{"compound": "a single Ru adatom on Cu(111) under 3% of biaxial tension", "method": "DFT-PBEsol", "remark": "not checked against measurements", "activation energy for adatom hopping along the easiest direction [eV]": 0.016}
{"compound": "a single Cu adatom on Mo(110) with Ir in a quarter of its top layer", "method": "DFT-PBEsol", "remark": "not checked against measurements; the added element's arrangement is assumed", "activation energy for adatom hopping along the easiest direction [eV]": 0.445}